Relaxed structures from a DFT study of the gas-phase protolysis Nb((CH3)3CN)(N(CH3)2)3 + CH3CH(CH3)OH → Nb(CH3CH(CH3)O)((CH3)3CN)(N(CH3)2)2 + HN(CH3)2

They can include metastable forms and fragments. Learned potentials proposed many of the starting structures.

A free molecule (11 C, 28 H, 3 N, 1 Nb and 1 O atoms, singlet), relaxed in ωB97X-D3(BJ):
44
pbc="F F F"
Nb 0.017 0.86 0.046
C -3.035 -0.635 -1.441
H -2.189 -1.337 -1.367
H -3.969 -1.216 -1.511
H -2.917 -0.049 -2.365
C -3.052 0.287 -0.226
H -3.904 0.986 -0.321
C -3.189 -0.482 1.085
H -3.183 0.212 1.939
H -2.343 -1.18 1.202
H -4.126 -1.062 1.111
O -1.876 1.074 -0.197
C 2.476 -2.289 0.037
H 2.591 -2.043 1.104
H 3.115 -1.604 -0.542
H 2.832 -3.32 -0.123
C 1.009 -2.141 -0.393
C 0.864 -2.477 -1.885
H -0.182 -2.353 -2.207
H 1.171 -3.516 -2.085
H 1.489 -1.804 -2.492
C 0.117 -3.067 0.447
H -0.934 -2.977 0.133
H 0.424 -4.12 0.334
H 0.182 -2.797 1.513
N 0.601 -0.772 -0.181
C 2.113 1.682 -2.134
H 1.866 1.888 -3.194
H 3.005 2.289 -1.879
H 2.384 0.622 -2.042
N 0.997 1.985 -1.264
C 0.573 3.371 -1.344
H -0.309 3.551 -0.704
H 0.276 3.646 -2.374
H 1.369 4.071 -1.02
C 1.207 0.589 2.933
H 1.49 -0.4 2.549
H 2.131 1.12 3.236
H 0.595 0.445 3.846
N 0.477 1.322 1.922
C 0.054 2.635 2.372
H -0.599 2.567 3.265
H 0.913 3.286 2.628
H -0.531 3.152 1.591

The products' complex (13 C, 35 H, 4 N, 1 Nb and 1 O atoms, singlet), relaxed in ωB97X-D3(BJ):
54
pbc="F F F"
Nb -0.084 -0.48 0.281
C -0.139 2.218 -2.427
H -0.05 2.782 -3.37
H 0.642 2.569 -1.735
H -1.122 2.448 -1.988
C 0.008 0.707 -2.669
C -1.098 0.211 -3.615
H -2.094 0.409 -3.188
H -1.004 -0.875 -3.769
H -1.037 0.712 -4.595
C 1.381 0.422 -3.296
H 2.188 0.722 -2.609
H 1.501 0.979 -4.24
H 1.491 -0.651 -3.513
N -0.099 0.009 -1.408
C -1.756 -2.321 1.913
H -2.806 -2.236 2.261
H -1.133 -1.773 2.642
H -1.473 -3.392 1.981
N -1.582 -1.789 0.58
C -2.392 -2.463 -0.407
H -2.243 -2.005 -1.395
H -2.133 -3.539 -0.488
H -3.473 -2.41 -0.159
C 1.786 -2.345 1.604
H 1.218 -1.873 2.424
H 1.522 -3.422 1.591
H 2.858 -2.271 1.872
N 1.501 -1.702 0.337
C 2.331 -2.218 -0.726
H 2.083 -1.722 -1.672
H 3.408 -2.054 -0.519
H 2.189 -3.31 -0.863
C -2.996 1.045 -0.069
H -3.495 0.095 0.165
H -2.69 1.014 -1.122
H -3.71 1.874 0.087
N -1.811 1.169 0.784
C -2.179 1.24 2.203
H -2.876 2.072 2.408
H -2.672 0.299 2.486
H -1.266 1.361 2.8
C 2.595 1.882 0.674
H 2.007 2.8 0.503
H 3.646 2.168 0.838
H 2.54 1.261 -0.234
C 2.034 1.113 1.867
H 2.64 0.195 1.992
C 2.105 1.924 3.158
H 1.685 1.345 3.996
H 1.521 2.854 3.056
H 3.145 2.191 3.406
O 0.691 0.748 1.629
H -1.302 2.014 0.542

The reactants' complex (13 C, 35 H, 4 N, 1 Nb and 1 O atoms, singlet), relaxed in ωB97X-D3(BJ):
54
pbc="F F F"
Nb -0.594 0.507 0.757
C 1.459 2.255 -2.161
H 1.673 2.823 -3.081
H 1.909 1.255 -2.261
H 1.939 2.769 -1.314
C -0.055 2.144 -1.931
C -0.668 3.545 -1.796
H -0.194 4.092 -0.966
H -1.748 3.472 -1.593
H -0.524 4.126 -2.721
C -0.709 1.395 -3.102
H -0.297 0.378 -3.184
H -0.527 1.922 -4.053
H -1.796 1.32 -2.95
N -0.294 1.406 -0.711
C -1.648 -2.215 1.277
H -2.702 -2.395 1.569
H -1.092 -1.941 2.189
H -1.218 -3.173 0.932
N -1.537 -1.18 0.263
C -2.197 -1.544 -0.974
H -2.073 -0.747 -1.718
H -1.78 -2.479 -1.396
H -3.281 -1.708 -0.82
C 1.185 -0.267 2.999
H 0.159 -0.463 3.354
H 1.774 -1.186 3.178
H 1.597 0.538 3.637
N 1.192 0.111 1.593
C 2.523 0.479 1.139
H 2.498 0.746 0.075
H 2.915 1.347 1.705
H 3.234 -0.358 1.268
C -2.024 3.058 1.856
H -3.109 3.219 1.706
H -1.49 3.51 1.01
H -1.733 3.6 2.777
N -1.706 1.648 1.954
C -2.398 1.001 3.054
H -2.101 1.425 4.033
H -3.497 1.102 2.96
H -2.18 -0.08 3.084
C 2.157 -4.29 -1.029
H 1.924 -4.638 -2.048
H 3.241 -4.106 -0.959
H 1.898 -5.089 -0.317
C 1.388 -3.019 -0.7
H 0.304 -3.229 -0.796
C 1.731 -1.868 -1.641
H 1.145 -0.97 -1.389
H 1.504 -2.135 -2.686
H 2.803 -1.62 -1.569
O 1.682 -2.692 0.655
H 1.338 -1.801 0.841
